Pd14BiPbAs4 [No. 65] by r²SCAN -> volume 17.0 Å³ per atom
In3Ga3PAs5 [No. 1] by SevenNet-0 (machine-learned potential) -> volume 26.0 Å³ per atom
Hf2TiSiGe [No. 26] by r²SCAN -> volume 17.5 Å³ per atom
CsLi2BiBr6 [No. 148] by r²SCAN -> volume 37.4 Å³ per atom